According to DFT-LDA, LiAgReI<sub>6</sub> (lithium silver rhenium iodide) (space group R3, rhombohedral) (remark: doubtful: it includes the strain energy of another functional's geometry) has a formation energy per atom of -0.57 eV per atom.
At the PW91 level, kotoite-type Mg<sub>3</sub>B<sub>2</sub>O<sub>6</sub> (remark: doubtful: it includes the strain energy of another functional's geometry) shows a formation energy per atom of -2.82 eV per atom.
According to DFT-LDA, galena (lead(II) sulfide) (space group Fm-3m, cubic) has a formation energy per atom of -0.62 eV per atom. In experiments on PbS (Fm-3m), the formation enthalpy is -100.4 kJ/mol, or -0.5203 eV/atom (298 K).
According to DFT-LDA, Sc<sub>2</sub>AlN<sub>3</sub> (scandium aluminum nitride) (space group C2/m, monoclinic) has a formation energy per atom of -2.08 eV per atom.
At the PET-OMat-S (machine-learned potential) level, SnMgTiTe<sub>4</sub> (tin magnesium titanium telluride) (space group R3m, rhombohedral) (remark: doubtful: it includes the strain energy of another functional's geometry) shows a formation energy per atom of -0.48 eV per atom.
According to vdW-DF-cx, In<sub>2</sub>Ga<sub>2</sub>PSb<sub>3</sub> (space group Amm2, orthorhombic) has a formation energy per atom of -0.09 eV per atom.
At the MACE-MPA-0 (machine-learned potential) level, MgHg<sub>3</sub>S<sub>4</sub> (magnesium mercury sulfide) (space group P3m1, trigonal) shows a formation energy per atom of -0.45 eV per atom.
According to r2SCAN meta-GGA, BaSrTiSnO6 (space group F-43m) (remark: doubtful: it includes the strain energy of another functional's geometry) has a formation energy per atom of -2.97 eV per atom.